First-principles data

* MgBaO2 [Cmcm], K dopant on a Ba site (K_Ba), at the chemical potential limit most favorable to the defect: r²SCAN with HSE06 band edges (remark: further charges may be stable) energy of formation for net charge 0 with the electron chemical potential at the VBM 0.92 eV, energy of formation for net charge -1 with the electron chemical potential at the VBM 1.73 eV
* Ga0.633Ir0.367N [P63mc], random alloy: r²SCAN (remark: Its Ir was calculated without spin, though such an ion may have a moment. In our three tests the state with spin was the lower, so these values may be a wrong state's) alloy mixing energy E_mix 177.6 meV atom⁻¹, interaction parameter Ω 1.529 eV per shared site, D_calc 9.17 g cm⁻³, excess volume relative to Vegard's law 1.5 %
* Cu0.25Mg0.75WO4 [P2/c], random alloy: r²SCAN mean nearest-neighbor Mg–O bond distance 2.10 Å, mean nearest-neighbor Cu–O bond distance 2.08 Å
* dibarium trisilicate (Ba2Si3O8) [P2_1/c], (1 0 0) surface, terminated by O over Ba: r²SCAN perpendicular relaxation of the outermost oxygen atoms away from the slab's central plane -0.08 Å
* CuCdAlTe3 [Cm], N on Te's site, site 2a at 0.15 0 0.88: r²SCAN+rVV10 with HSE06 band edges (-/0) level relative to the valence band maximum 0.04 eV, (-/0) level's depth below the conduction band minimum 1.47 eV
* PtSr3Ba [I4mm]: r²SCAN+rVV10 E_exf per unit area 57.8 meV/Å², exfoliation energy per atom 423 meV atom⁻¹, vacuum level difference between the two sides of the monolayer 0.16 eV, layer thickness between outermost atomic planes 5.97 Å, layer strain upon isolation from the bulk -2.4 %
* Zr2Ga [I4/mcm], (100) surface, ending in Zr over Ga: r²SCAN surface energy σ 2.15 J/m2
* NiCaBa [C2/m]: r²SCAN+rVV10 E_f 0.00 eV atom⁻¹
* Pt2LaB [P6_222], (0001) surface, terminated by B over LaPt2: r²SCAN work function φ 3.79 eV
* CdZn3Se4 [P-4m2], Se vacancy, site 2g at 0 0.5 0.14: HSE06 (remark: further charges may be stable) (0/2+) level relative to the valence band maximum 0.86 eV, (0/2+) level's depth below the conduction band minimum 1.25 eV
* silver nitrite (AgNO2) [Imm2], (1 0 0) surface, terminated by AgNO2 over AgNO2, from the bulk band edges: r²SCAN+rVV10 ionisation energy 5.72 eV
* HfCu2Te3 [C2/m], Nb dopant on a Hf site (Nb_Hf): r²SCAN with HSE06 band edges zero-phonon line (ZPL) for electron capture at q = +1 0.39 eV, Franck–Condon relaxation energy on electron trapping by the +1 charge state 0.09 eV, vertical emission energy for radiative electron capture by the +1 state 0.30 eV, photoluminescence linewidth at 300 K for recombination of a conduction-band electron with the defect in charge state +1 0.16 eV
* ZnCdSe2 [Pnma], (1 0 0) surface, terminated by CdSe over Zn, from the bulk band edges: r²SCAN+rVV10 EA 4.99 eV
* Zr3Sr5F22 [P2_12_12], (0 1 1) surface, terminated by 2 F over F and F, from the bulk band edges: r²SCAN ionisation energy 8.87 eV
* BaMg2Bi2 [P-3m1], Li on Mg's site, in the growth that favours it most: r²SCAN+rVV10 with HSE06 band edges energy of formation for net charge 0 with the electron chemical potential at the VBM 0.70 eV, energy of formation for net charge -1 with the electron chemical potential at the VBM 0.72 eV
* InCdPSe [R3m], H at an interstitial site (H_i), at the chemical potential limit most favorable to the defect: r²SCAN+rVV10 with HSE06 band edges formation energy (EF = Eg/2) 1.31 eV